DFT results

Within PBEsol, CeCu2Si2 (space group No. 139) (at 12 GPa) is found to have a frequency of the lowest Γ-point optical mode (negative values denote imaginary frequencies) of 99.52 cm⁻¹. Within rVV10, C12H14Ru (space group No. 19) is found to have a frequency of the lowest Γ-point optical mode (negative values denote imaginary frequencies) of 29.63 cm⁻¹. Ba3As2N (space group No. 189) was studied in PBEsol, where its frequency of the lowest Γ-point optical mode (negative values denote imaginary frequencies) equals -39.38 cm⁻¹. Cu2TiTe3 (space group No. 11) was studied in rVV10, where its frequency of the lowest Γ-point optical mode (negative values denote imaginary frequencies) equals 44.01 cm⁻¹.